DFT results

| formula | case | theory | remark | log10 of the uptake rate on W(110) over that on Si3N4 (250 °C) | log10 of the uptake rate on W(110) over that on Si3N4 (400 °C) | log10 of the uptake rate on W(110) over that on Si3N4 (550 °C) |
|---|---|---|---|---|---|---|
| clean W(110) vs. a-Si3N4, σ(NH2) = 4.3 nm⁻², σ(NH) = 4.3 nm⁻² | initial uptake of MoCl5 after the inhibitor butyl(dimethylamino)dimethylsilane (100 Pa; a layer with a one-molecule gap in each cell wherever it stays), precursor partial pressure 10 Pa | transition-state theory on optB88-vdW//r²SCAN+rVV10 (no better than guessing on published processes) | r2SCAN+rVV10 missed its lab check on sticking probabilities; first steps on ideal surfaces, not a film's selectivity; one patch of a glass that a learned potential made; the slab has a lower form; this approach missed its lab check on selectivity; uptake on Si3N4 may be too high; uptake on W(110) is rough | 0.0 | 0.0 | 0.4 |